Calculated properties

## clean Cu(111), surface Cu atom (bonded to 9 Cu, and to F of the adsorbate; level with the adsorbate-free surface's top heavy atom; one of 5 alike) beside reacted GeF4 (split into F3Ge (on Cu) and F (on Cu)), surface coverage 1.14 nm⁻²
RPBE ΔSCF on r2SCAN+rVV10 geometries results
remark: its lab check passed, but had no case like this; other products may be lower
core-level Cu 2p3/2 binding energy (from the Fermi level, calibrated to one measured line): 932.35 eV
core-level Cu 2p3/2 binding-energy shift (relative to the substrate's own line): -0.46 eV